First-principles data

When Au2Nb (P6/mmm) is calculated with GW (G₀W₀@PBE), the calculated bandgap is 0.00 eV.
When V2B3 (Cmcm) (under uniaxial strain of +3% in the [100] direction) is calculated with DFT-r2SCAN, the calculated bandgap is 0.00 eV.